First-principles data

Task: estimate the r2SCAN result for Cu segregated at the Σ7 (321)[-111] symmetric tilt grain boundary in fcc Al (one solute atom per 1.19 nm²) (remark: this method missed its lab check).
Answer: energy change on moving the solute from a substitutional site in bulk Al to the most stable segregation site -0.45 eV